DFT results

DFT-PBEsol gives Sr substituting for Ba in BaPt2S3 (space group P41212) (1 in 4) (remark: doubtful: it includes the strain energy of another functional's geometry) an energy of substitution of 0.43 eV.
HSE06@PBE predicts that the beta-N4Si3(0001) surface (4.4 Å film) has a conduction band minimum below the vacuum level of 4.15 eV. Experiment gives N4Si3 (amorphous) an electron affinity of 2.1 eV.
DFT-PBE gives the MnP-type GeNi(001) surface (11.5 Å film) an electronic DOS in a window of about ±0.2 eV centered on the Fermi energy of 0.457 states/eV per atom.
DFT-PBE predicts that a (110) film of TaC (about 9 Å thick, with Hf for the outermost Ta) has a calculated E_gap of 0.00 eV.